LaCaSi₄ in I-4m2, #119, lattice fixed to that of SrCaSi₄ | PBEsol | density of states within about 0.2 eV of the Fermi level 0.404 states/eV per atom | Drude plasma energy (mean over directions) 4.151 eV | Drude plasma energy (in the basal plane) 4.562 eV | Drude plasma energy (along c) 3.174 eV | resistivity times mean free path, ρλ (mean over directions) 17.83 10⁻¹⁶ Ω m² | resistivity times mean free path, ρλ (in the basal plane) 15.76 10⁻¹⁶ Ω m²